{"formula": "Mg4CdHgZn2Se8", "sg": "Pm", "xc": "WC", "remark": "doubtful: it includes the strain energy of another functional's geometry", "enthalpy of mixing ΔH_mix from the R3m end members Mg2HgZnSe4 and Mg2CdZnSe4 [meV atom⁻¹]": -0.071}